When K3UTe4 (space group P2/c, #13) is calculated with r²SCAN+rVV10, the energy above the hull (EAH) is 28 meV atom⁻¹, the cohesive energy (E_coh) is 3.50 eV/atom, the theoretical density is 4.67 g/cm³ and the SOC-corrected formation energy is -1.160 eV/atom.